{"compound": "GaYK2Br6", "space_group": "R3", "method": "hybrid DFT (HSE06)", "calculated Eg [eV]": 4.06}
{"compound": "CrMgO3", "space_group": "P-1", "method": "hybrid DFT (HSE06)", "calculated Eg [eV]": 2.30}
{"compound": "FeThI", "space_group": "P-3m1", "method": "hybrid DFT (HSE06)", "calculated Eg [eV]": 0.00}
{"compound": "ZrSrGe2O7", "space_group": "C2", "method": "GW (G0W0 from r2SCAN)", "calculated Eg [eV]": 6.63}
{"compound": "BiLa4Sb3", "space_group": "I4/mmm", "method": "hybrid DFT (HSE06)", "calculated Eg [eV]": 0.00}
{"compound": "AgN3O4", "space_group": "Pbca", "method": "hybrid DFT (HSE06)", "calculated Eg [eV]": 3.47}
{"compound": "LiSr2RhO6", "space_group": "Fm-3m", "method": "hybrid DFT (HSE06)", "calculated Eg [eV]": 0.00}
{"compound": "VFeTe2", "space_group": "Pmna", "method": "hybrid DFT (HSE06)", "calculated Eg [eV]": 0.30}